First-principles data

With DD-RSH-CAM, we obtain for Pt on Si's site in alpha-quartz SiO2 (P3221) an emission bandwidth at 300 K for electron capture by a center of charge 0 of 0.86 eV. With DFT (r2SCAN), we obtain for a Zn atom (bonded to 4 O; 2.49 Å from the defect) at an O vacancy (charge +2; the missing O was bonded to 2 Ga and 1 Zn; nearest metals Ga at 1.6 Å, Zn at 1.9 Å, Zn at 2.5 Å, Ga at 2.8 Å and Zn at 3.1 Å) in amorphous InGaZnO4 (remark: such values missed their lab check; a learned potential made the glass; includes a lasting rearrangement of the glass) a ⁶⁷Zn NMR quadrupolar coupling parameter C_Q of 17.8 MHz and an EFG tensor asymmetry of 0.88. With PBE0-D3(BJ)//ωB97X-D3(BJ), we obtain for the appearance of I⁺ from gaseous SiHFBrI under electron impact (co-products: SiHFBr + 2 e⁻) (remark: not checked against measurements) a thermochemical threshold at 0 K of 13.54 eV. With rev-vdW-DF2, we obtain for As_Ru in the outermost atomic layer of Ru(0001) a height of As relative to the top atomic plane of the clean surface of 0.12 Å, an As off-centering distance of 0.12 Å, a nearest As–Ru separation of 2.70 Å, a Bader charge of the arsenic atom of -0.21 e and a largest shift in a host atom's position of 0.07 Å. Calculations on fluorinated monoclinic HfO2(001), with 7.6 bridging F per nm², after replacing 3.8 O per nm² by 2 F each (1.05 nm² cell) with r²SCAN+rVV10 (remark: from a provisional projection; the starting surface has a lower form) yield an average ICOHP of intact back bonds to F and O before modification, for surface Hf that bonds to 1 added F of -3.95 eV and an ICOHP_avg of unbroken back bonds to F and O (modified surface, surface Hf bonded to 1 added F) of -4.61 eV. Calculations on the reaction Zr* + 4 F* + 3 Hhfac(g) → Zr vacancy + ZrF(hfac)3(g) + 3 HF(g) at a top Zr atom (originally bonded to 6 F) on ZrF4 (β polymorph), (-111) surface (1.80 nm² surface cell) with RPBE//r²SCAN+rVV10 (remark: r2SCAN+rVV10 missed its lab check on which materials etch) yield a ΔE_overall per atom removed of 1.41 eV.